Computed values

compound, symmetry, case, theory, result
tetragonal Ga3Ni2Ru, P4/mmm, "(1 0 1) surface plane, 8.4 Å thick layer", BEEF-vdW, work function 4.71 eV
cubic MnCaCs2F6, Fm-3m, "O_F defect, on 1 of 18 sublattice sites", HSE06, lattice parameter a 8.836 angstrom; average of the 2 shortest interatomic distances from the doping site 2.036 angstrom; change in average atomic volume -1.806 %
trigonal GeBi4STe6, P-3m1, "Se_Te defect (site 3 of 3), on 1 of 18 sublattice sites", r2SCAN+rVV10, computed largest energy gap near the Fermi level 0.610 eV; computed energy gap between occupied and unoccupied states 0.610 eV
trigonal Mo3NbSe4Te4, P3m1, "In_Mo defect (next to 6 Se), on 1 of 9 sublattice sites", vdW-DF-cx, DOS near EF (about ±0.4 eV) 0.529 states/eV per atom